MoMgO4 in No. 113, nonmagnetic calculation | r2SCAN+U | mass density 4.67 g/cc
CuPd2Co in No. 187 | r²SCAN | mass density 10.44 g/cc | energy relative to competing phases 101 meV/atom | cohesive energy 4.18 eV/atom | DOS(EF) 0.83 per eV per atom
HfGa2ZnS6 in No. 1 | r2SCAN+rVV10 | heat of formation -1.14 eV/atom
Mo3ZrB2C2(111) surface in No. 38 | r²SCAN | E_surf 2.00 J/m²
beta-NaFeO2-type FeLiO2 | r2SCAN+U | largest site-resolved magnetic moment 3.71 μB | μ0M 0.00 T | energy of the lowest non-ferromagnetic order relative to the ferromagnetic state -252 meV per magnetic atom; vs experiment: FeLiO2 (tetragonal, I41/amd): ordered moment 4.5 μB (for Fe, 77 K)
Ni2Pd3 in P4/nmm, (103) surface | r²SCAN | work function 4.67 eV
Nb4O5 in No. 65 | r²SCAN | bulk modulus B0 229 GPa
Ti3Rh2 in P4/mmm | r²SCAN | first-step H2 uptake by mass 0.58 %
Mo20O49 in P1 | r2SCAN+U | heat of formation -1.96 eV/atom
Hf3O4H4 in No. 11 | HSE | theoretical energy gap 0.00 eV
PtBi2O6 in No. 150 | r2SCAN+rVV10 | V/N 13.7 Å³ per atom
HfGeTe3 in No. 62 | HSE | theoretical smallest valence-to-conduction band separation at the same k-point 0.55 eV | theoretical energy gap including spin-orbit interaction 0.36 eV